First-principles data

bixbyite In2O3, Mn_In center, charge +1, spin 3/2, on the In site with 6 O at a mean 2.18 Å, about S6 symmetry, nucleus: In with 6 O at 2.11 to 2.22 Å, 3.82 Å from the atom with the most spin, mean of 6 alike | PBEsol on HSE06 geometries (remark: the isotropic part lacks core polarization) | A_iso(¹¹⁵In) 11.8 MHz | anisotropic ¹¹⁵In hyperfine interaction constant b (A∥ = a + 2b) 0.54 MHz
monoclinic InGaZnO4 (indium gallium zinc oxide) (P2/m), V_Ga–Hf_In pair, Ga and Zn ordered in rows, charge -1, spin 1/2, on the In site with 6 O at a mean 2.19 Å, about C1 symmetry, nucleus: In with 6 O at 2.13 to 2.22 Å, 4.87 Å from the atom with the most spin | DD-PBE0 on HSE06 geometries (remark: the isotropic part lacks core polarization) | A_iso(¹¹⁵In) -4.08 MHz | anisotropic ¹¹⁵In hyperfine interaction constant b (A∥ = a + 2b) 0.27 MHz